Formula	Symmetry	System	Functional	Remark	Result	expt.
anhydrite II (CaSO₄)	-	(100) slab, film thickness 7.0 Å	HSE06@PBE	-	calculated smallest direct gap 7.546 eV	-
SiC	P63/mmc	(10-10) surface, 12.4 Å film	DFT (LDA)	-	density of states within about 0.2 eV of the Fermi level 0.361 states/eV per atom	-
3R-CaSi₂	R3̄m	(0001) biaxial strain, ε_∥ = -1.2%	PBE+D3	doubtful	density of states within about 0.4 eV of the Fermi level 0.215 states/eV per atom	-
LiCdPtSn (110)	F4̄3m	film thickness 6.9 Å	DFT (PBEsol)	-	calculated band gap 0.00 eV	-
Co₂NiCu (100)	I4/mmm	film thickness 6.9 Å	DFT (PBEsol)	-	surface energy 2.51 J/m²	-
petříčekite (CuSe₂)	-	(110) slab, film thickness 7.9 Å	LDA (VWN)	-	density of states within about 0.2 eV of the Fermi level 0.533 states/eV per atom	-
HfZrN₂	P4/mmm	-	PET-MAD-S 1.6 (machine-learned potential)	-	elastic constant C44 91.75 GPa; Poisson's ratio (Hill average) 0.253; longitudinal speed of sound in a polycrystal 6.131 km/s; transverse speed of sound in a polycrystal 3.526 km/s; elastic Debye temperature 510.7 K	-
Ti2Cl3I2Br	Pm	-	PBE+D2	doubtful: it includes the strain energy of another functional's geometry	energy of formation -1.46 eV per atom	-
half-Heusler TiPtGe (110)	-	film thickness 10.6 Å	DFT (PBE)	-	electron affinity 4.22 eV	-
Pb₅SSe₂Te₂ (112̄0)	R3m	film thickness 6.6 Å	MACE-MPA-0 (machine-learned potential)	-	surface energy 0.35 J/m²	-
B1 YN (110)	-	film thickness 6.9 Å	DFT (PBEsol)	-	calculated band gap 0.95 eV	bulk YN (Fm-3m): band gap 1.5 eV
In2SeS	Cm	-	MACE-MPA-0 (machine-learned potential)	doubtful: it includes the strain energy of another functional's geometry	energy of formation -0.51 eV per atom	-
KI	-	(001) film, approx. thickness 11 Å, Cs instead of the outermost K	DFT (PBE)	-	electron affinity 1.15 eV	-
In₃Ga₅Te₂Se₂S₄	P3m1	-	PBE+D3(BJ)	-	energy of formation -0.47 eV per atom	-
Co2Al5	P63/mmc	-	DFT (r2SCAN)	-	lattice constant a 7.605 Å; lattice constant c 7.513 Å	a = 7.68, c = 7.61 Å (D8_11 type)
AgTlTe	Pnma	(010) surface, 9.9 Å film	DFT (PBE)	-	electron affinity 3.49 eV	-